Computed values

Nb replacing Zr paired with a H interstitial in monoclinic ZrO2 (P21/c, #14) (charge +1, spin 1/2, about C1 symmetry, nucleus: Zr with 7 O at 2.05 to 2.26 Å, 3.41 Å from the atom with the most spin) was studied in HSE06 (remark: not checked against measurements), where its quadrupole coupling eQVzz/h of ⁹¹Zr equals -24.9 MHz and its field-gradient asymmetry η equals 0.18.